DFT results

rVV10 gives VTaCSe<sub>2</sub> (#156) a lowest Γ-point phonon frequency excluding acoustic modes (imaginary reported as negative) of 99.94 cm⁻¹.
Stillinger-Weber (force field) gives CdHg<sub>3</sub>ZnTe<sub>5</sub> (#44) a lowest Γ-point phonon frequency excluding acoustic modes (imaginary reported as negative) of 30.73 cm⁻¹.
PET-OMat-S (machine-learned potential) predicts that TiV2Cr (P4/mmm) has a lowest Γ-point phonon frequency excluding acoustic modes (imaginary reported as negative) of 132.8 cm⁻¹.
DFT-PBEsol gives Pt<sub>7</sub>Ag<sub>4</sub> (#12) a lowest Γ-point phonon frequency excluding acoustic modes (imaginary reported as negative) of 56.45 cm⁻¹.
DFT-PBEsol gives TiNbWAl (#216) a lowest Γ-point phonon frequency excluding acoustic modes (imaginary reported as negative) of 158.5 cm⁻¹.
SevenNet-l3i5 (machine-learned potential) gives Ca<sub>2</sub>Ni (#63) a lowest Γ-point phonon frequency excluding acoustic modes (imaginary reported as negative) of 84.74 cm⁻¹.
PET-OMat-S (machine-learned potential) gives RbLiTeCl<sub>6</sub> (#149) a lowest Γ-point phonon frequency excluding acoustic modes (imaginary reported as negative) of 42.72 cm⁻¹.
PET-OMat-S (machine-learned potential) gives Fe<sub>2</sub>RhAu (#139) a lowest Γ-point phonon frequency excluding acoustic modes (imaginary reported as negative) of 102.4 cm⁻¹.